crystal	space group	case	theory	remark	formation energy with the Fermi level at midgap [eV]
NASICON NaSn2P3O12	R-3c, #167	Al incorporated on the Sn sublattice, in the growth that favours it most	r²SCAN with HSE06 band edges	further charges may be stable	0.46
Ba5SrO6	C2/m	interstitial Sr, in the growth that favours it most	r²SCAN with HSE06 band edges	further charges may be stable	1.05
inverse spinel Ga2MgO4	Imma, #74	Fe incorporated on the Mg sublattice, in the growth that favours it most	r²SCAN with HSE06 band edges	-	-0.86
ordered Hg0.75Cd0.25S	I-42m, #121	Mn incorporated on the Cd sublattice, in the growth that favours it most	r²SCAN+rVV10 with HSE06 band edges	-	0.03
TaBa3NaO6	R-3c, #167	H interstitial, in the growth that favours it most	r²SCAN with HSE06 band edges	-	0.69
ordered Ga0.2Al0.8P	Imm2, #44	Gd incorporated on the Ga sublattice, in the growth that favours it most	r²SCAN with HSE06 band edges	-	2.31
tetragonal ZrO2	-	Zr vacancy, in the growth that favours it most	r²SCAN with HSE06 band edges	-	2.24
ScF3	Pm-3m, #221	Hf incorporated on the Sc sublattice, in the growth that favours it most	r²SCAN with HSE06 band edges	further charges may be stable	-2.52
orthorhombic BaGeO3	-	F incorporated on the O sublattice, site 4a at 0.24 0.1 0.59, in the growth that favours it most	r²SCAN with HSE06 band edges	-	0.38
In2MoO6	P42/mnm	Mg on In's site, in the growth that favours it most	r²SCAN with HSE06 band edges	further charges may be stable	1.26
PtOF2	Pca2_1, #29	H interstitial, in equilibrium with the phases into which the crystal would decompose	r²SCAN+rVV10 with HSE06 band edges	further charges may be stable	0.00
KTP-type KSnO5P	-	Al incorporated on the Sn sublattice, site 4a at 0.25 0.75 0.8, in the growth that favours it most	r²SCAN with HSE06 band edges	-	0.85
1T-HfS2	-	vanadium incorporated on the Hf sublattice, in the growth that favours it most	r²SCAN+rVV10 with HSE06 band edges	-	0.49
Mg2SiO4	P-3m1, #164	Mg self-interstitial, in the growth that favours it most	r²SCAN with HSE06 band edges	further charges may be stable	0.59
Sr3TeS2	Immm	Gd on Sr's site, site 4i at 0 0 0.32, in the growth that favours it most	r²SCAN+rVV10 with HSE06 band edges	further charges may be stable	-0.39
ordered Hf0.5Ti0.5O2	P-1, #2	Ti-on-Hf antisite defect, in the growth that favours it most	r²SCAN with HSE06 band edges	-	0.44